| Crystal | Case | Method | Shortest distance from the molecule's H to the surface's W [Å] | Height of the precursor Si atom above the topmost heavy atom of the undisturbed layer [Å] | Adsorbate net charge from Bader analysis [e] |
|---|---|---|---|---|---|
| clean W(110) surface | tris(dimethylamino)silane adsorbed on a full inhibitor layer of (dimethylamino)trimethylsilane (bound by SiMe3(NMe2) → SiC5H14N* + ½ H2; 2.0 per nm²), less one molecule per cell,, 1.48 nm² cell | r2SCAN+rVV10 | 1.93 | -1.4 | -0.11 |